DFT results

formula	space group	system	functional	remark	result
SiH2I* → SiH2* + I* on Cu(111)	-	-	RPBE//rev-vdW-DF2	-	activation energy from the adsorbed reactant 0.01 eV
the gas-phase dissociative electron attachment e⁻ + Si(iBu)F2 → Si(iBu)F⁻ + F	-	-	r2SCAN-D4//ωB97X-D3(BJ)	not checked against measurements	reaction threshold energy from thermochemistry at 0 K 4.77 eV
amorphous In-Ga-Zn oxide (In:Ga:Zn = 10:1:1)	-	O atom (bonded to 3 In and 1 Zn; 3.05 Å from the defect) at an O vacancy holding one H (charge +1; as H on metal; the missing O was bonded to 2 In, 1 Ga and 1 Zn; nearest metals In at 2.1 Å, Zn at 2.2 Å, In at 2.2 Å, Ga at 2.4 Å and In at 3.6 Å)	DFT (r2SCAN)	such values missed their lab check; a learned potential made the glass	NQCC C_Q for ¹⁷O -1.68 MHz; EFG tensor asymmetry 0.77
SiO2(101) (α-cristobalite, single SiOH: 4.9 nm⁻²)	-	O atom (in AlCl3HHfO2; bonded to Al and Hf) of the adsorbed product of the step Al-O-H* + HfCl4 → Al-O-HfCl3* + HCl (earlier: AlMe3 monomer binds at O-H and loses Me as CH4, then H2O replaces the grafted group's Me with OH, releasing CH4 (twice)), coverage 0.61 per nm²	HSE06 ΔSCF on r2SCAN+rVV10 geometries	not checked against measurements; the product may have lower forms	E_B(O 1s) − E_B(O 1s of O bonded to 2 H in gas-phase H2O) -3.36 eV
a free-standing (111) film of 5 cation layers cut from polar orthorhombic (Pca21) Hf0.5Zr0.5O2	-	polar axis c, Hf and Zr in alternate planes, with 1 × (O²⁻ added on the positive face and O²⁻ taken off on the negative face) per 45 Å² cell	r2SCAN+rVV10	not checked against measurements; includes the effect of the field from its faces' net charge; it may have no barrier to the lower form; only metastable	excess stress per surface in the direction of the 7.14 Å cell edge (positive values tensile) 5.44 N/m; surface excess stress per side of the slab, at right angles to the 7.14 Å cell axis (negative if compressive) 2.01 N/m; abs. excess shear stress (per face, along the 7.14 Å cell axis) 1.21 N/m
gas-phase reaction Ta((CH3)3CN)(N(CH3)2)3 → TaH((CH3)3CN)(N(CH3)2)2 + CH3NCH2	-	-	PBE0-D3(BJ)	-	imaginary-mode wavenumber at the first-order saddle point, sign dropped 145 cm-1; C-H separation at the saddle point for the dissociating bond 2.069 Å; Ta-N separation at the saddle point for the dissociating bond 2.394 Å; d(Ta–H) at the transition state for the incipient bond 1.871 Å
monoclinic zirconium(IV) oxide	P2_1/c	vacancy–H complex (Vac_Zr–H_i), charge -3, C1 symmetry, local vibrational mode: the highest of 2, mainly a stretch of O-H	DFT (r2SCAN)	the structure may be metastable in r2SCAN; rough, as the stretch pulls hard on its neighbours	change in harmonic wavenumber upon deuteration at the defect's H site -908.4 cm-1; harmonic isotopic frequency ratio ω_H/ω_D (D substituted for the H atom of the defect) 1.372; ¹⁶O → ¹⁸O isotope shift of the harmonic frequency for an O atom 0.98 Å from the defect H atom -11.4 cm-1
a-In–Ga–Zn–O with cation ratio In:Ga:Zn = 2:1:2	-	O atom (neighbours Ga at 1.83 Å (which has 4 O), Ga at 1.86 Å (3 O), Zn at 1.93 Å (4 O); 2.71 Å from the defect) at an O vacancy (charge 0; the missing O was bonded to 3 In and 1 Ga; nearest metals Ga at 1.8 Å, In at 2.0 Å, In at 2.4 Å, In at 2.5 Å and Ga at 3.5 Å)	HSE06 ΔSCF on r2SCAN geometries	not checked against measurements; a learned potential made the glass	O 1s core-level binding energy shift relative to the O average in the defect-free film 0.50 eV